Calculated properties

* a-InGaZnO (In:Ga:Zn = 1:3:6), H atom (of a hydroxyl; nearest O at 0.980 and 1.89 Å; its O has Ga at 1.92 Å (which has 4 O), Zn at 1.98 Å (4 O)) at interstitial H (charge -1; as a hydroxyl; nearest metals Zn at 2.4 Å, Ga at 2.4 Å, Ga at 2.6 Å, Ga at 2.8 Å and Zn at 3.1 Å): HSE06 on r²SCAN geometries (remark: such values missed their lab check, which had only other elements; a learned potential made the glass; metals trap two of the electrons, and in HSE06 such forms are almost never as stable as charge +1) nuclear quadrupole coupling constant C_Q of ²H 0.247 MHz, asymmetry ηQ of the quadrupole coupling tensor 0.06
* a-InGaZnO (In:Ga:Zn = 1:1:2), H atom (neighbours Ga at 1.69 Å (which has 3 O), Zn at 1.88 Å (3 O), Zn at 1.89 Å (3 O); nearest O at 2.55 and 2.71 Å) at an O vacancy with one H 3.4 Å away (charge -1; as H on metal; the missing O was bonded to 1 Ga and 3 Zn; the metals nearest to the vacant site are Zn at 1.5 Å, Ga at 1.6 Å, Zn at 2.8 Å, Zn at 3.3 Å and Zn at 3.4 Å): DFT-r2SCAN (remark: such values missed their lab check, which had only other elements; a learned potential made the glass; metals trap two of the electrons, and in HSE06 such forms are almost never as stable as charge +1; the sign means little, as η is near 1) nuclear quadrupole coupling constant C_Q of ²H 0.045 MHz, asymmetry ηQ of the quadrupole coupling tensor 0.93
* amorphous In-Zn oxide (In:Zn = 1:5), H atom (of a hydroxyl; nearest O at 0.977 and 2.07 Å; its O has Zn at 2.04 Å (which has 4 O), Zn at 2.06 Å (4 O), Zn at 2.09 Å (4 O)) at interstitial H (charge -1; as a hydroxyl; nearest metals Zn at 2.4 Å, Zn at 2.4 Å, Zn at 2.5 Å, Zn at 2.6 Å and Zn at 2.6 Å): LAK on r²SCAN geometries (remark: such values missed their lab check, which had only other elements; a learned potential made the glass; it may ionize in a larger cell; metals trap two of the electrons, and in HSE06 such forms are almost never as stable as charge +1; includes a lasting rearrangement of the glass) nuclear quadrupole coupling constant C_Q of ²H 0.258 MHz, asymmetry ηQ of the quadrupole coupling tensor 0.01
* amorphous In-Zn oxide (In:Zn = 2:1), H atom (neighbours Zn at 1.74 Å (which has 3 O), In at 1.85 Å (4 O); nearest O at 2.65 and 2.78 Å) at interstitial H (charge -1; as H on metal; nearest metals Zn at 1.7 Å, In at 1.9 Å, Zn at 2.8 Å, Zn at 3.0 Å and Zn at 3.4 Å): DFT-r2SCAN (remark: such values missed their lab check, which had only other elements; a learned potential made the glass; usually not the lowest form at this charge; includes a lasting rearrangement of the glass) nuclear quadrupole coupling constant C_Q of ²H 0.063 MHz, asymmetry ηQ of the quadrupole coupling tensor 0.26
* a-InGaZnO (In:Ga:Zn = 5:1:3), H atom (of a hydroxyl; nearest O at 1.102 and 1.32 Å; its O has Ga at 1.91 Å (which has 5 O), Zn at 2.00 Å (4 O), Zn at 2.10 Å (5 O)) at interstitial H (charge -1; as a hydroxyl; nearest metals Ga at 2.3 Å, Zn at 2.4 Å, In at 2.7 Å, Zn at 2.8 Å and In at 2.9 Å): DFT-r2SCAN (remark: such values missed their lab check, which had only other elements; a learned potential made the glass; it may ionize in a larger cell; metals trap two of the electrons, and in HSE06 such forms are almost never as stable as charge +1; includes a lasting rearrangement of the glass) nuclear quadrupole coupling constant C_Q of ²H 0.058 MHz, asymmetry ηQ of the quadrupole coupling tensor 0.19
* a-InGaZnO (In:Ga:Zn = 4:1:1), H atom (of a hydroxyl; nearest O at 0.980 and 1.96 Å; its O has Ga at 1.92 Å (which has 5 O), In at 2.08 Å (5 O)) at interstitial H (charge +1; as a hydroxyl; nearest metals Zn at 2.3 Å, Ga at 2.5 Å, In at 2.6 Å, In at 3.4 Å and In at 3.4 Å): LAK on r²SCAN geometries (remark: such values missed their lab check, which had only other elements; a learned potential made the glass; includes a lasting rearrangement of the glass) nuclear quadrupole coupling constant C_Q of ²H 0.243 MHz, asymmetry ηQ of the quadrupole coupling tensor 0.09
* amorphous In-Ga-Zn oxide (In:Ga:Zn = 2:1:3), H atom (neighbours In at 1.89 Å (which has 5 O), In at 2.08 Å (4 O); nearest O at 2.67 and 2.73 Å) at an O vacancy holding one H (charge +1; as H on metal; the missing O was bonded to 3 In; nearest metals In at 2.1 Å, In at 2.2 Å, In at 2.6 Å, Ga at 2.7 Å and Ga at 3.2 Å): HSE06 on r²SCAN geometries (remark: such values missed their lab check, which had only other elements; a learned potential made the glass) nuclear quadrupole coupling constant C_Q of ²H 0.048 MHz, asymmetry ηQ of the quadrupole coupling tensor 0.23
* non-crystalline Ga-Zn oxide of metal composition Ga:Zn = 5:1, H atom (neighbours Zn at 1.71 Å (which has 4 O), Ga at 1.74 Å (4 O); nearest O at 2.37 and 2.50 Å) at interstitial H (charge -1; as H on metal; nearest metals Zn at 1.7 Å, Ga at 1.7 Å, Zn at 2.5 Å, Ga at 2.9 Å and Ga at 3.1 Å): LAK on r²SCAN geometries (remark: such values missed their lab check, which had only other elements; a learned potential made the glass; usually not the lowest form at this charge; the sign means little, as η is near 1) nuclear quadrupole coupling constant C_Q of ²H 0.045 MHz, asymmetry ηQ of the quadrupole coupling tensor 0.90
* a-InGaZnO4 cooled at a rate of 3 × 10¹² K/s, H atom (of a hydroxyl; nearest O at 0.968 and 2.22 Å; its O has Zn at 2.08 Å (which has 3 O), In at 2.15 Å (6 O), In at 2.43 Å (6 O)) at interstitial H (charge -1; as a hydroxyl; nearest metals Zn at 2.5 Å, In at 2.6 Å, In at 2.7 Å, In at 2.7 Å and In at 2.7 Å): LAK on r²SCAN geometries (remark: such values missed their lab check, which had only other elements; a learned potential made the glass; metals trap two of the electrons, and in HSE06 such forms are almost never as stable as charge +1; includes a lasting rearrangement of the glass) nuclear quadrupole coupling constant C_Q of ²H 0.291 MHz, asymmetry ηQ of the quadrupole coupling tensor 0.03